Task: estimate the PBEsol result for In6AlP5As2 [No. 160].
Answer: elastic stiffness constant C13 37.10 GPa, elastic stiffness constant C33 123.4 GPa, elastic stiffness constant C44 28.03 GPa, Hill-averaged Poisson ratio 0.290, empirical Vickers hardness estimate 4.849 GPa and isotropic aggregate V_P 4.770 km s⁻¹

Task: estimate the PBEsol+D3(BJ) result for RbHI2 [No. 140].
Answer: elastic stiffness constant C13 9.93 GPa, elastic stiffness constant C33 14.87 GPa, elastic stiffness constant C44 2.16 GPa, Hill-averaged Poisson ratio 0.349, isotropic aggregate V_P 2.229 km s⁻¹ and transverse wave speed c_T in a polycrystalline solid 1.072 km s⁻¹